Simulation summary

Calculations on a Si dangling bond (backed by three C) near the interface of SiO2 on the polar faces of 4H-SiC (model 3) (0.6 Å into the 4H-SiC from interface 1, the Si face, (0001), of 4H-SiC against SiO2, total charge +1, reaction: Si-H → bare Si + H in a nearby bond) with r²SCAN (remark: one path at one site in one model; the bonds that change differ from those named; the same calculation in HSE06 missed its lab check) yield an energy of the transition state relative to the neutral passivated site alone and a hole at the valence edge of 4H-SiC of 2.33 eV and an energy of the final state relative to the neutral passivated site alone and a hole at the valence edge of 4H-SiC of 1.36 eV.